Sc3InGa2N6 in Amm2, no. 38 / r2SCAN-L (remark: doubtful) / electron effective mass 0.38 m_e
Al3B3N5P in Cm / rev-vdW-DF2 / electron effective mass 0.68 m_e
Ba3SrO4 in Cmmm, no. 65 / PBEsol (remark: doubtful) / electron effective mass 0.51 m_e
CdGeO2 in Cm, no. 8 / r2SCAN+rVV10 / electron effective mass 0.46 m_e
ScInSi2O7 in Imma, no. 74, under biaxial strain of -3% in the (001) plane / r²SCAN / electron effective mass 0.57 m_e
Ga2AlBN4 in Pm, no. 6 / LDA / electron effective mass 0.34 m_e
cuprous cyanide (CuCN) in P6mm, no. 183 / r²SCAN / electron effective mass 0.43 m_e
C6H7NO3 in P21/m, no. 11 / r2SCAN+D3(BJ) / electron effective mass 2.78 m_e
In3AlO6 in R3, no. 146, under 9 GPa / r²SCAN / electron effective mass 0.25 m_e
In4Ga2Se5S in P3m1, no. 156, under 8 GPa / vdW-DF / electron effective mass 0.11 m_e
Ba2SrTi3O9 in Pm, no. 6 / SCAN / electron effective mass 0.71 m_e
ilmenite-type ZnGeO3 in R-3, +3% shear strain between [1-100] and [0001] / r²SCAN / electron effective mass 0.25 m_e
BaSrYTaO6 in I-4 / r²SCAN (remark: doubtful) / electron effective mass 0.86 m_e
C10H6Cl2N2S2 in P-1, no. 2, under 3 GPa / MGGAC / electron effective mass 0.90 m_e
lanthanum gallate (LaGaO3) in Pm-3m, no. 221 / HSE06 / electron effective mass 0.47 m_e
Cs2SiH6 in Fm-3m, +1% uniaxial strain along [001] / HSE06 / electron effective mass 0.43 m_e
GeH2Br2 in C2/m / r2SCAN+rVV10 / electron effective mass 0.41 m_e
C10H10Au2Cl2N2S2 in P-1, no. 2 / r2SCAN+D3(BJ) (remark: doubtful) / electron effective mass 3.95 m_e
SrMg2Sb2O8 in R-3, no. 148, under biaxial strain of +2.25% in the (0001) plane / PBEsol / electron effective mass 0.32 m_e
Ag2CdSiS3Te in Cm, no. 8, biaxially strained by +2.4% in the (001) plane, cell otherwise fixed / HLE17 / electron effective mass 0.23 m_e
lanthanum zirconate pyrochlore, under biaxial strain of +2.4% in the (111) plane / r²SCAN / electron effective mass 1.07 m_e
Cs2HI in P4/mbm, no. 127, under biaxial strain of +0.5% in the (001) plane / MS2 / electron effective mass 0.70 m_e
C6H4Br2S in P21/c, no. 14, under 0.5 GPa / SG4 (remark: doubtful) / electron effective mass 5.92 m_e
Hf3TeS5 in P31m, no. 157 / rev-vdW-DF2 / electron effective mass 0.53 m_e
IrAuS4 in P2/m, +1.5% biaxial strain in the (001) plane / r²SCAN (remark: doubtful) / electron effective mass 0.50 m_e
HfSiC2 in P63mc, no. 186 / GLLB-SC / electron effective mass 0.58 m_e
Cs2MgCdAg2S4 in C222, no. 21 / MGGAC / electron effective mass 0.59 m_e
SnGeO4 in Cmmm, no. 65, under biaxial strain of -1.2% in the (100) plane / PBEsol / electron effective mass 0.20 m_e
C2H9N4S4P in Cc / HISS / electron effective mass 2.51 m_e
Sn2MgO3 in Pmn21, -1% biaxial strain in the (001) plane / BLYP / electron effective mass 0.52 m_e
HfIn2F8 in C2/m / LDA (remark: doubtful) / electron effective mass 0.91 m_e
HfMo2Se8 in P-3m1, no. 164 / LDA (remark: doubtful: the gap is so narrow that the bands may be inverted) / electron effective mass 0.57 m_e